Ti3GeO8 (space group C222) / r2SCAN / rms vibrational amplitude of titanium along a single axis at T = 0 K 0.038 Å / rms vibrational amplitude of germanium along a single axis at T = 0 K 0.034 Å / rms vibrational amplitude of oxygen along a single axis at T = 0 K 0.055 Å
Ca2IrAu3Ga4 (space group P-4m2), 193Ir Mössbauer spectrum / r2SCAN / QS(Ir) -0.20 mm/s / electric field gradient Vzz at Ir -1.30 ×10²¹ V/m² / quadrupole asymmetry parameter for iridium 0.00
ZnGeP2(101)/CuAlSe2(101) stack, coincidence cell 2 / HSE06 (remark: this method missed its lab check) / VBO (ZnGeP2 relative to CuAlSe2) 0.20 eV / CBO (ZnGeP2 relative to CuAlSe2) -0.24 eV
F-43m BAs(111)B on F-43m BeS(111)A, fit 4 / HSE06 (remark: not checked against measurements) / CBO (BAs relative to BeS) -0.50 eV
AuRhSe2 (space group R-3m), recoil-free γ-ray resonance absorption by gold-197 / r2SCAN / QS(Au) -4.43 mm/s / electric field gradient Vzz at Au -41.8 ×10²¹ V/m² / quadrupole asymmetry parameter for gold 0.00
HgPdP2O7 (space group C2/c), temp. 300 K / r2SCAN / heat-carrier mean free path (median) 6.7 nm / median relaxation time of heat-carrying phonons 4.0 ps
TaW (space group P21/m) / r2SCAN / real relative permittivity (n² − k²) at 633 nm -1.9
NbVFe2 (space group P4/mmm) / r2SCAN / magnon stiffness constant D 1160 meV Å² / exchange stiffness 21 pJ/m
CeGeOS2 (space group P21/m) / r2SCAN / average net Bader charge per Ce atom 2.19 e / average net Bader charge per Ge atom 0.92 e / average net Bader charge per O atom -1.21 e / average net Bader charge per S atom -0.95 e
La4AuTe2Se (space group P2/m), 197Au Mössbauer spectrum / r2SCAN+rVV10 / QS(Au) -3.14 mm/s / electric field gradient Vzz at Au -27.0 ×10²¹ V/m² / quadrupole asymmetry parameter for gold 0.77
tungsten dioxydichloride (space group Pmc21), Nb_W defect, in equilibrium with the competing phases the host would decompose into / r2SCAN+rVV10 with HSE06 band edges / E_form at the VBM (q = 0) 2.26 eV / E_form at the VBM (q = -1) 3.34 eV
Cd2BeO3 (space group Cmc21), Cd_i defect, at the chemical potential limit most favorable to the defect / r2SCAN with HSE06 band edges (remark: further charges may be stable) / defect formation energy with EF halfway between the VBM and CBM 1.17 eV
Cd0.1Zn0.9SnAs2 (space group I-42d), random solid solution / HSE06 / calculated band gap in the presence of spin-orbit coupling 0.60 eV / calculated bowing constant of the band gap 0.11 eV
AuInSn (space group Pnma), recoil-free γ-ray resonance absorption by gold-197 / r2SCAN / QS(Au) 0.14 mm/s
Mg8IrPt2 (space group C2/m), recoil-free γ-ray resonance absorption by iridium-193 / r2SCAN / QS(Ir) -1.41 mm/s / electric field gradient Vzz at Ir -9.12 ×10²¹ V/m² / quadrupole asymmetry parameter for iridium 0.11
Hf3TiO8 (space group P-1), Nb on Ti's site / r2SCAN with HSE06 band edges (remark: further charges may be stable) / (0/+) thermodynamic transition level below the conduction band edge 0.72 eV
HfZr2Fe3 (space group P4/mmm) / r2SCAN / Hf 5d orbital occupancy per atom 3.1 / mean energy of the filled hafnium 5d states measured from the Fermi level -2.21 eV / Zr 4d orbital occupancy per atom 3.2 / mean energy of the filled zirconium 4d states measured from the Fermi level -2.13 eV / Fe 3d orbital occupancy per atom 6.9 / mean energy of the filled iron 3d states measured from the Fermi level -1.52 eV
CrNi2Pd (space group P4/mmm) / r2SCAN + SOC / Cr orbital moment for magnetization along the c axis 0.004 Bohr magnetons / m_orb(Cr) for M ∥ a 0.006 Bohr magnetons / m_orb(Pd) for M ∥ a 0.008 Bohr magnetons
ZnMnRuO6 (space group P42nm) / r2SCAN + SOC / Mn orbital moment for magnetization along the c axis -0.014 Bohr magnetons / Ru orbital moment for magnetization along the c axis -0.024 Bohr magnetons / m_orb(Mn) for M ∥ a -0.016 Bohr magnetons / m_orb(Ru) for M ∥ a -0.028 Bohr magnetons
Zr2Pt3Au3 (space group R32), recoil-free γ-ray resonance absorption by gold-197 / r2SCAN / QS(Au) -2.85 mm/s / electric field gradient Vzz at Au -24.4 ×10²¹ V/m² / quadrupole asymmetry parameter for gold 0.80
bilayer with SnS on top of PbBi2Te4 / r2SCAN+rVV10 (remark: unreliable, as it has next to no gap) / interface dipole -0.099 eV
Ca2AgAu (space group P21/m) / r2SCAN / electric field gradient Vzz at Au 13.4 ×10²¹ V/m² / quadrupole asymmetry parameter for gold 0.44 / Au NQCC (absolute value) 177 MHz / highest pure quadrupole resonance frequency of gold 91.2 MHz
PbTe(100)/AlInAs2(100) [zincblende (110)] stack / r2SCAN+rVV10 with HSE06 band edges (remark: this method missed its lab check) / VBO (PbTe relative to AlInAs2) 0.11 eV / CBO (PbTe relative to AlInAs2) -1.09 eV
C9H3BCl4F2N2 (space group P-1) / r2SCAN+rVV10 shifted to the HSE06 gap / calculated absorption onset relative to the band gap 0.09 eV / direct contribution to the absorption coefficient at 589 nm 1.7 per μm
Na3OsO4(OH)2 (space group P21/m) / r2SCAN / electric field gradient Vzz at Os -13.0 ×10²¹ V/m² / quadrupole asymmetry parameter for osmium 0.63 / Os NQCC (absolute value) 271 MHz / highest pure quadrupole resonance frequency of osmium 144 MHz
Nb2MoO8 (space group P1), Cl_O defect, Wyck. 1a, frac. coords. 1.0 0.55 0.0, most defect-favoring growth limit / r2SCAN with HSE06 band edges (remark: further charges may be stable) / defect formation energy with EF halfway between the VBM and CBM 0.66 eV
Ba3BiHf2O9 (space group P-3m1) / HSE06 / largest absolute integrated magnetization in any Bi atomic sphere 0.15 Bohr magnetons / largest absolute integrated magnetization in any O atomic sphere 0.12 Bohr magnetons
orthorhombic lanthanum indium oxide, Co_In defect / r2SCAN with HSE06 band edges / (+/2+) thermodynamic transition level above the valence band edge 0.82 eV
RhPSe (space group P213) / GW (G0W0 from r2SCAN) / calculated band gap Eg 1.63 eV
scrutinyite (lead(IV) oxide), Cl_O defect, in equilibrium with the competing phases the host would decompose into / r2SCAN with HSE06 band edges (remark: further charges may be stable) / E_form at the VBM (q = +1) 0.23 eV
monolayer WS2/Ir(110) / r2SCAN+rVV10 / vacuum level shift on adding the 2D layer -0.267 eV
low-temperature monoclinic bismuth(III) phosphate, Fe_Bi defect / r2SCAN with HSE06 band edges / luminescence band width at 300 K for capture of a hole by the defect with charge -1 0.66 eV